Simulation summary

r2SCAN+rVV10 gives the reaction F* + MoCl5 → Cl* + MoFCl4 on F-terminated amorphous SiO2 (4.1 F nm⁻²) (1.45 nm² of surface per supercell) (remark: this method missed its lab check on barriers; one patch of a glass that a learned potential made; the slab has a lower form) a reaction barrier from the adsorbed state of 1.14 eV and an apparent activation energy relative to the separated reactants of 0.47 eV.
RPBE//r2SCAN+rVV10 gives the etch step (*Si)SiF3 + HF(g) → *SiH + SiF4(g) (HF breaking the last Si-Si back bond; once the site has reacted with 2 HF) on Si(111) with one H on each top Si atom (periodic surface cell, 1.15 nm² in area) (remark: r2SCAN+rVV10 missed its lab check on barriers) an energy barrier from the adsorbed state of 1.80 eV, an ETS relative to the separated reactants of 1.77 eV and a backward barrier from the adsorbed product state of 3.54 eV.